In7Te10 (#155), Ni replacing In (site 1 of 3), 1 in 14 | r2SCAN+rVV10 (remark: doubtful: it includes the strain energy of another functional's geometry) | energy of substitution 1.88 eV